At the r²SCAN level, AlGa3PN3 (Pm, monoclinic) (uniaxially strained by -0.8% along [100]) shows a strain energy per atom of 0.776 meV per atom and an axial stress under uniaxial loading (tensile positive) of -2.374 GPa.